DFT results

MGGAC run on Ag2 S3 Sn1 Te1 Zn1 (space group P1), Bi_Te, substitution level 1/5 finished: total spin magnetic moment of the cell = 0.998 Bohr magnetons, maximum atom-resolved spin moment = 0.345 Bohr magnetons
vdW-DF2 run on KNaGdTaO5 (space group P4/nmm), Cl substituting for O (6-fold site), 1 in 20 finished: total spin magnetic moment of the cell = 29 Bohr magnetons, maximum atom-resolved spin moment = 6.758 Bohr magnetons
r2SCAN run on Ge1 Zr3 (space group P1), neutral Zrᵢ, supercell of 32 atoms finished: largest atomic shift in the host crystal = 1.555 angstrom
PET-OMAD-S (machine-learned potential) run on Au5 Ba1 (space group P6/mmm), (10-10) slab, thickness t = 4.0 Å finished: surface energy per unit area = 1.12 J/m2
HSE06 run on Pt3 S5 Se1, Sb_Pt (next to 6 S) in a sheet, substitution level 1/9 finished: calculated maximum bandgap in the neighbourhood of the Fermi energy = 1.833 eV, calculated energy separation between the highest filled and lowest empty states = 0.590 eV, total spin magnetic moment of the cell = 1 Bohr magnetons, maximum atom-resolved spin moment = 0.117 Bohr magnetons
MACE-MPA-0 (machine-learned potential) run on LaPrLi2In10 (space group I4/mmm) finished: formation energy = -0.34 eV per atom
RPA@r²SCAN run on B4 Nb3 V1 (space group Cm) finished: formation energy = -0.80 eV per atom
HISS run on Al2 Ga2 Yb1 (space group I4/mmm), neutral Al_Yb, supercell of 25 atoms finished: electronic density of states near the Fermi level (within about 0.4 eV) = 0.241 states/eV per atom
PET-OMat-S (machine-learned potential) run on CuAu-type CuInS₂, Ge_Cu, substitution level 1/8 finished: energy of substitution = 1.61 eV
r2SCAN run on Bi1 Rh1 S2 (space group R-3m), Cl_S, substitution level 1/14 finished: energy of substitution = 0.07 eV
PBEsol run on Ag1 Sb1 Se3 (space group C2/m) finished: mean atomic volume = 26.4 Å3/atom
SevenNet-l3i5 (machine-learned potential) run on V3C (space group Pnma), (010) surface, 13.1 Å film finished: surface energy per unit area = 3.07 J/m2
HSEsol run on tetragonal CsAgCl₂, (100) slab, thickness t = 12.4 Å (remark: doubtful: it includes the strain energy of another functional's geometry) finished: surface energy per unit area = 0.19 J/m2
HSE06 run on Ta4AlSi (space group I422), (100) surface, 9.3 Å film finished: calculated band gap Eg = 0.00 eV
PBEsol run on Ga2 La1 Ni2 Sc1 (space group P-3m1), (10-10) slab, thickness t = 3.7 Å finished: surface energy per unit area = 1.73 J/m2
r2SCAN run on Ir1 Sr1 Zn2 (space group R3m), La_Sr, substitution level 1/8 finished: energy of substitution = -0.63 eV
optB88-vdW run on Ti6VSb2 (space group P-62m), Pb substituting for Sb, 1 in 6 (remark: doubtful: it includes the strain energy of another functional's geometry) finished: energy of substitution = 1.24 eV
r2SCAN run on P1 Pt3 Y1 (space group I4mm), (100) slab, thickness t = 4.0 Å finished: WF = 3.96 eV
HSEsol run on Cr1 Ge1 O4 (space group I4₁md), (110) slab, thickness t = 4.4 Å finished: net magnetization = 0.33 μB per atom
vdW-DF3-opt2 run on Sc2AuAg3 (space group P4mm) finished: electronic density of states near the Fermi level (within about 0.4 eV) = 0.413 states/eV per atom
PBEsol run on F1 H2 K3 (space group Immm), O_F, substitution level 1/5 finished: energy of substitution = 4.15 eV
r²SCAN+SOC run on Pd1 Ta1 (space group P4/nmm) finished: electronic density of states near the Fermi level (within about 0.4 eV) = 0.560 states/eV per atom
HISS run on ordered Mg₀.₅Cd₀.₂₅Zn₀.₂₅O (space group Cm) (remark: doubtful) finished: mh* (harmonic average over directions) = 1.130 m0
r²SCAN+D3(BJ) run on 1T-TaSe2 (space group P-3m1) finished: electronic density of states near the Fermi level (within about 0.4 eV) = 0.473 states/eV per atom
GAM run on spinel ZnAl₂Se₄ finished: formation energy = -0.28 eV per atom
HSE06 run on Br5 Cl1 Cs2 Ti1 (space group I4mm), (100) slab, thickness t = 11.2 Å finished: calculated band gap Eg = 2.68 eV
rVV10 run on CuSe2Cl (space group P21/c) finished: mh* (harmonic average over directions) = 1.210 m0
HSE06 run on In1 Pb3 Zr5 (space group P6₃/mcm), Hg_In, substitution level 1/4 finished: electronic density of states near the Fermi level (within about 0.4 eV) = 0.531 states/eV per atom
r²SCAN+D3(BJ)+SOC run on YPt5As (space group P4/mmm), neutral Y vacancy, 28-atom cell finished: electronic density of states near the Fermi level (within about 0.4 eV) = 0.377 states/eV per atom
PBEsol run on Ca1 Cu1 La1 Te3 (space group Cmcm), Li_Cu, substitution level 1/6 finished: energy of substitution = -1.29 eV
HISS run on Au1 Cu14 Rh1 (space group Amm2) finished: electronic density of states near the Fermi level (within about 0.4 eV) = 0.240 states/eV per atom
PBEsol run on In3 Pt2 (space group P-3m1), Hf_In (11-fold site), with 16.7% hafnium finished: electronic density of states near the Fermi level (within about 0.4 eV) = 0.296 states/eV per atom